Calculated properties

HSE06 with spin-orbit coupling gives Na2PtH4 (I4/mmm) a ΔEg (smallest vertical gap minus band gap, HSE06 with SOC) of 0.00 eV and a HSE06 band gap reduction due to spin-orbit coupling of 0.26 eV.

HSE06 with spin-orbit coupling predicts that MgCd2S3 (Imm2) has a ΔEg (smallest vertical gap minus band gap, HSE06 with SOC) of 0.00 eV and a HSE06 band gap reduction due to spin-orbit coupling of 0.01 eV.

HSE06 with spin-orbit coupling predicts that rhombohedral Ra2BiPaO6 (R-3) has a ΔEg (smallest vertical gap minus band gap, HSE06 with SOC) of 0.24 eV and a HSE06 band gap reduction due to spin-orbit coupling of 0.69 eV.

HSE06 with spin-orbit coupling gives monoclinic Li4MgSn2S7 (Cc) a ΔEg (smallest vertical gap minus band gap, HSE06 with SOC) of 0.00 eV and a HSE06 band gap reduction due to spin-orbit coupling of 0.01 eV.

HSE06 with spin-orbit coupling gives cubic Ba2MgUO6 (Fm-3m) a ΔEg (smallest vertical gap minus band gap, HSE06 with SOC) of 0.01 eV and a HSE06 band gap reduction due to spin-orbit coupling of 0.31 eV.

HSE06 with spin-orbit coupling predicts that orthorhombic CsAuTe (Cmcm) has a ΔEg (smallest vertical gap minus band gap, HSE06 with SOC) of 0.10 eV and a HSE06 band gap reduction due to spin-orbit coupling of 0.04 eV.

HSE06 with spin-orbit coupling gives tetragonal Tl6SI4 (P4/mnc) a ΔEg (smallest vertical gap minus band gap, HSE06 with SOC) of 0.00 eV and a HSE06 band gap reduction due to spin-orbit coupling of 0.24 eV.

HSE06 with spin-orbit coupling gives orthorhombic Ba2TiPoO6 (Pmmn) a ΔEg (smallest vertical gap minus band gap, HSE06 with SOC) of 0.00 eV and a HSE06 band gap reduction due to spin-orbit coupling of 0.64 eV.

HSE06 with spin-orbit coupling gives monoclinic Na2YBiS4 (C2) a ΔEg (smallest vertical gap minus band gap, HSE06 with SOC) of 0.04 eV and a HSE06 band gap reduction due to spin-orbit coupling of 1.00 eV.

HSE06 with spin-orbit coupling gives BiTeI (C2/m) a ΔEg (smallest vertical gap minus band gap, HSE06 with SOC) of 0.15 eV and a HSE06 band gap reduction due to spin-orbit coupling of 0.72 eV.

HSE06 with spin-orbit coupling predicts that monoclinic NiP2 (C2/c) has a ΔEg (smallest vertical gap minus band gap, HSE06 with SOC) of 0.28 eV and a HSE06 band gap reduction due to spin-orbit coupling of 0.00 eV.

HSE06 with spin-orbit coupling gives monoclinic AgAuBr4 (P2_1/c) a ΔEg (smallest vertical gap minus band gap, HSE06 with SOC) of 0.17 eV and a HSE06 band gap reduction due to spin-orbit coupling of -0.02 eV.

HSE06 with spin-orbit coupling predicts that cubic LaPdBi (F-43m) has a ΔEg (smallest vertical gap minus band gap, HSE06 with SOC) of 0.52 eV and a HSE06 band gap reduction due to spin-orbit coupling of 0.24 eV.

HSE06 with spin-orbit coupling predicts that tetragonal Na2LaBiS4 (I-4m2) has a ΔEg (smallest vertical gap minus band gap, HSE06 with SOC) of 0.02 eV and a HSE06 band gap reduction due to spin-orbit coupling of 1.05 eV.

HSE06 with spin-orbit coupling gives orthorhombic WICl3 (Immm) a ΔEg (smallest vertical gap minus band gap, HSE06 with SOC) of 0.22 eV and a HSE06 band gap reduction due to spin-orbit coupling of -0.02 eV.

HSE06 with spin-orbit coupling predicts that LuY2O4I (Cmc21) has a ΔEg (smallest vertical gap minus band gap, HSE06 with SOC) of 0.16 eV and a HSE06 band gap reduction due to spin-orbit coupling of 0.26 eV.

HSE06 with spin-orbit coupling gives cubic RhPSe (P2_13) a ΔEg (smallest vertical gap minus band gap, HSE06 with SOC) of 0.29 eV and a HSE06 band gap reduction due to spin-orbit coupling of 0.05 eV.

HSE06 with spin-orbit coupling gives MgCdS2 (F-43m) a ΔEg (smallest vertical gap minus band gap, HSE06 with SOC) of 0.00 eV and a HSE06 band gap reduction due to spin-orbit coupling of 0.03 eV.

HSE06 with spin-orbit coupling gives demicheleite-(Br) (BiSBr) a ΔEg (smallest vertical gap minus band gap, HSE06 with SOC) of 0.05 eV and a HSE06 band gap reduction due to spin-orbit coupling of 0.62 eV.

HSE06 with spin-orbit coupling predicts that CuNbS2 (P-6m2) has a ΔEg (smallest vertical gap minus band gap, HSE06 with SOC) of 1.13 eV and a HSE06 band gap reduction due to spin-orbit coupling of 0.08 eV.

HSE06 with spin-orbit coupling predicts that Rb2AgTaS4 (Fddd) has a ΔEg (smallest vertical gap minus band gap, HSE06 with SOC) of 0.00 eV and a HSE06 band gap reduction due to spin-orbit coupling of 0.01 eV.

HSE06 with spin-orbit coupling gives cubic Cs2LiScI6 (Fm-3m) a ΔEg (smallest vertical gap minus band gap, HSE06 with SOC) of 0.00 eV and a HSE06 band gap reduction due to spin-orbit coupling of 0.22 eV.

HSE06 with spin-orbit coupling gives tetragonal Ti3Pt4Sb4 (I-42m) a ΔEg (smallest vertical gap minus band gap, HSE06 with SOC) of 0.23 eV and a HSE06 band gap reduction due to spin-orbit coupling of 0.05 eV.

HSE06 with spin-orbit coupling predicts that tetragonal CaMgCu2As2 (P4/nmm) has a ΔEg (smallest vertical gap minus band gap, HSE06 with SOC) of 0.00 eV and a HSE06 band gap reduction due to spin-orbit coupling of 0.08 eV.

HSE06 with spin-orbit coupling predicts that trigonal CaCd2As2 (P-3m1) has a ΔEg (smallest vertical gap minus band gap, HSE06 with SOC) of 0.00 eV and a HSE06 band gap reduction due to spin-orbit coupling of 0.11 eV.

HSE06 with spin-orbit coupling gives monoclinic LiLuOF2 (P2_1/c) a ΔEg (smallest vertical gap minus band gap, HSE06 with SOC) of 0.11 eV and a HSE06 band gap reduction due to spin-orbit coupling of 0.01 eV.

HSE06 with spin-orbit coupling predicts that cubic TaTl3Po4 (I-43m) has a ΔEg (smallest vertical gap minus band gap, HSE06 with SOC) of 0.11 eV and a HSE06 band gap reduction due to spin-orbit coupling of 0.67 eV.

HSE06 with spin-orbit coupling gives LiSiBO4 (P1) a ΔEg (smallest vertical gap minus band gap, HSE06 with SOC) of 0.13 eV and a HSE06 band gap reduction due to spin-orbit coupling of 0.00 eV.

HSE06 with spin-orbit coupling gives LiBaBi (P63/mmc) a ΔEg (smallest vertical gap minus band gap, HSE06 with SOC) of 0.03 eV and a HSE06 band gap reduction due to spin-orbit coupling of 0.61 eV.

HSE06 with spin-orbit coupling gives tetragonal PaCI (P4/nmm) a ΔEg (smallest vertical gap minus band gap, HSE06 with SOC) of 0.09 eV and a HSE06 band gap reduction due to spin-orbit coupling of 0.03 eV.